Computed values

| formula | system | theory | remark | electron-impact ionisation rate coefficient for Maxwellian electrons at kT = 2 eV [m³/s] | electron-impact ionisation rate coefficient for Maxwellian electrons at kT = 3 eV [m³/s] | electron-impact ionisation rate coefficient for Maxwellian electrons at kT = 5 eV [m³/s] | electron-impact ionisation rate coefficient for Maxwellian electrons at kT = 10 eV [m³/s] |
|---|---|---|---|---|---|---|---|
| gaseous NF | name: nitrogen monofluoride | binary-encounter-Bethe (BEB) theory on Hartree-Fock orbitals with an ωB97M-V threshold | not checked against measurements | 1.3e-17 | 1.6e-16 | 1.5e-15 | 1.1e-14 |
| gaseous Rh(C5Me5)(C2H4) | name: (ethylene)(pentamethylcyclopentadienyl)rhodium | binary-encounter-Bethe (BEB) theory on Hartree-Fock orbitals with an ωB97M-V threshold | not checked against measurements; Hartree-Fock's electronic state may differ from DFT's | 2e-15 | 1e-14 | 5.3e-14 | 2.5e-13 |
| gaseous LaCl2(NMe2) | name: dichloro(dimethylamido)lanthanum | binary-encounter-Bethe (BEB) theory on Hartree-Fock orbitals with an ωB97M-V threshold | not checked against measurements; Hartree-Fock's electronic state may differ from DFT's | 5.9e-16 | 4.5e-15 | 2.8e-14 | 1.4e-13 |
| gaseous GeMe3F | name: fluorotrimethylgermane | binary-encounter-Bethe (BEB) theory on Hartree-Fock orbitals with an ωB97M-V threshold | not checked against measurements | 1.9e-16 | 1.8e-15 | 1.3e-14 | 7.8e-14 |
| gaseous Mo(PhEt)(CO)3 | name: tricarbonyl(ethylbenzene)molybdenum | binary-encounter-Bethe (BEB) theory on Hartree-Fock orbitals with an ωB97M-V threshold | not checked against measurements; Hartree-Fock's electronic state may differ from DFT's | 1.8e-15 | 9.4e-15 | 4.6e-14 | 2.1e-13 |
| gaseous Ru(allyl)Br(CO) | name: (allyl)bromo(carbonyl)ruthenium | binary-encounter-Bethe (BEB) theory on Hartree-Fock orbitals with an ωB97M-V threshold | not checked against measurements; Hartree-Fock's electronic state may differ from DFT's | 6.7e-16 | 4.7e-15 | 2.7e-14 | 1.3e-13 |
| gaseous SnCl3(O2CH) | name: trichloro(formato)tin | binary-encounter-Bethe (BEB) theory on Hartree-Fock orbitals with an ωB97M-V threshold | not checked against measurements | 1.6e-16 | 1.9e-15 | 1.6e-14 | 9.5e-14 |
| gaseous YMe2(OH) | name: hydroxodimethylyttrium | binary-encounter-Bethe (BEB) theory on Hartree-Fock orbitals with an ωB97M-V threshold | not checked against measurements; Hartree-Fock's electronic state may differ from DFT's | 5.6e-16 | 3.8e-15 | 2.1e-14 | 9.8e-14 |
| gaseous CuCp | name: (cyclopentadienyl)copper | binary-encounter-Bethe (BEB) theory on Hartree-Fock orbitals with an ωB97M-V threshold | not checked against measurements; Hartree-Fock's electronic state may differ from DFT's | 9.4e-16 | 4.9e-15 | 2.3e-14 | 9.6e-14 |
| gaseous VO(OiPr) | name: isopropoxooxovanadium | binary-encounter-Bethe (BEB) theory on Hartree-Fock orbitals with an ωB97M-V threshold | not checked against measurements; its ionization threshold is unsure; Hartree-Fock's electronic state may differ from DFT's | 3.5e-16 | 2.6e-15 | 1.7e-14 | 9.2e-14 |
| gaseous Al(CH2tBu)Cl2 | name: dichloro(neopentyl)aluminium | binary-encounter-Bethe (BEB) theory on Hartree-Fock orbitals with an ωB97M-V threshold | not checked against measurements | 3e-16 | 3.1e-15 | 2.4e-14 | 1.4e-13 |
| gaseous CF3COMe | name: 1,1,1-trifluoroacetone | binary-encounter-Bethe (BEB) theory on Hartree-Fock orbitals with an ωB97M-V threshold | not checked against measurements | 5.4e-17 | 5.8e-16 | 5.3e-15 | 3.9e-14 |
| gaseous GeCl2I | name: dichloroiodogermyl radical | binary-encounter-Bethe (BEB) theory on Hartree-Fock orbitals with an ωB97M-V threshold | not checked against measurements | 4.2e-16 | 3.5e-15 | 2.2e-14 | 1.1e-13 |
| gaseous GaH2(NHtBu) | name: (tert-butylamido)dihydridogallium | binary-encounter-Bethe (BEB) theory on Hartree-Fock orbitals with an ωB97M-V threshold | not checked against measurements | 3.9e-16 | 3.1e-15 | 2e-14 | 1.1e-13 |
| gaseous CuCp(CNMe) | name: (cyclopentadienyl)(methyl isocyanide)copper | binary-encounter-Bethe (BEB) theory on Hartree-Fock orbitals with an ωB97M-V threshold | not checked against measurements; Hartree-Fock's electronic state may differ from DFT's | 1.5e-15 | 7.1e-15 | 3.2e-14 | 1.4e-13 |
| gaseous Mn(OAc) | name: (acetato)manganese | binary-encounter-Bethe (BEB) theory on Hartree-Fock orbitals with an ωB97M-V threshold | not checked against measurements; Hartree-Fock's electronic state may differ from DFT's | 6.4e-16 | 3.2e-15 | 1.5e-14 | 6.9e-14 |
| gaseous InCl3(PH3) | name: trichloro(phosphine)indium | binary-encounter-Bethe (BEB) theory on Hartree-Fock orbitals with an ωB97M-V threshold | not checked against measurements | 2.9e-16 | 2.9e-15 | 2.1e-14 | 1.2e-13 |
| gaseous In(OEt)3 | name: triethoxoindium | binary-encounter-Bethe (BEB) theory on Hartree-Fock orbitals with an ωB97M-V threshold | not checked against measurements | 4.6e-16 | 3.9e-15 | 2.7e-14 | 1.5e-13 |
| gaseous SiF2Cl | name: chlorodifluorosilyl radical | binary-encounter-Bethe (BEB) theory on Hartree-Fock orbitals with an ωB97M-V threshold | not checked against measurements | 9.7e-17 | 8.7e-16 | 6.5e-15 | 3.9e-14 |
| gaseous Ga(NEtMe)3 | name: tris(ethylmethylamido)gallium | binary-encounter-Bethe (BEB) theory on Hartree-Fock orbitals with an ωB97M-V threshold | not checked against measurements | 9.9e-16 | 6.7e-15 | 4.2e-14 | 2.2e-13 |
| gaseous Ru(EtCp)Me(CO) | name: carbonyl(ethylcyclopentadienyl)(methyl)ruthenium | binary-encounter-Bethe (BEB) theory on Hartree-Fock orbitals with an ωB97M-V threshold | not checked against measurements; Hartree-Fock's electronic state may differ from DFT's | 1e-15 | 6.5e-15 | 3.7e-14 | 1.8e-13 |
| gaseous RuF(OH) | name: fluoro(hydroxo)ruthenium | binary-encounter-Bethe (BEB) theory on Hartree-Fock orbitals with an ωB97M-V threshold | not checked against measurements; Hartree-Fock's electronic state may differ from DFT's | 9.3e-17 | 8.9e-16 | 6.8e-15 | 4.1e-14 |
| gaseous TeMe2 | name: dimethyltellurium | binary-encounter-Bethe (BEB) theory on Hartree-Fock orbitals with an ωB97M-V threshold | not checked against measurements | 9.6e-16 | 5.2e-15 | 2.5e-14 | 1e-13 |
| gaseous InBr3(SMe2) | name: tribromo(dimethyl sulfide)indium | binary-encounter-Bethe (BEB) theory on Hartree-Fock orbitals with an ωB97M-V threshold | not checked against measurements | 7.5e-16 | 6.1e-15 | 3.8e-14 | 1.9e-13 |
| gaseous Pd(hfac) | name: (hexafluoroacetylacetonato)palladium | binary-encounter-Bethe (BEB) theory on Hartree-Fock orbitals with an ωB97M-V threshold | not checked against measurements; its ionization threshold is unsure; Hartree-Fock's electronic state may differ from DFT's | 2.1e-16 | 1.9e-15 | 1.4e-14 | 9.4e-14 |
| gaseous TeS | name: tellurium monosulfide | binary-encounter-Bethe (BEB) theory on Hartree-Fock orbitals with an ωB97M-V threshold | not checked against measurements | 6.5e-16 | 4.2e-15 | 2.1e-14 | 8.6e-14 |
| gaseous BCl2(NEtMe) | name: dichloro(ethylmethylamino)borane | binary-encounter-Bethe (BEB) theory on Hartree-Fock orbitals with an ωB97M-V threshold | not checked against measurements | 2.9e-16 | 2.6e-15 | 1.9e-14 | 1.1e-13 |
| gaseous Sc(NH2) | name: amidoscandium | binary-encounter-Bethe (BEB) theory on Hartree-Fock orbitals with an ωB97M-V threshold | not checked against measurements; its ionization threshold is unsure; Hartree-Fock's electronic state may differ from DFT's | 2.3e-15 | 8.8e-15 | 3e-14 | 9e-14 |
| gaseous TiF2(NMe2) | name: (dimethylamido)difluorotitanium | binary-encounter-Bethe (BEB) theory on Hartree-Fock orbitals with an ωB97M-V threshold | not checked against measurements; Hartree-Fock's electronic state may differ from DFT's | 3.1e-16 | 2e-15 | 1.3e-14 | 7e-14 |
| gaseous P(CF3)2 | name: bis(trifluoromethyl)phosphorus | binary-encounter-Bethe (BEB) theory on Hartree-Fock orbitals with an ωB97M-V threshold | not checked against measurements | 7.4e-17 | 7.3e-16 | 6.2e-15 | 4.4e-14 |
| gaseous CF3NO | name: trifluoronitrosomethane | binary-encounter-Bethe (BEB) theory on Hartree-Fock orbitals with an ωB97M-V threshold | not checked against measurements | 4e-17 | 3.8e-16 | 3.3e-15 | 2.5e-14 |
| gaseous In(CH2SiMe3)Cl2 | name: dichloro(trimethylsilylmethyl)indium | binary-encounter-Bethe (BEB) theory on Hartree-Fock orbitals with an ωB97M-V threshold | not checked against measurements | 3.8e-16 | 3.7e-15 | 2.8e-14 | 1.6e-13 |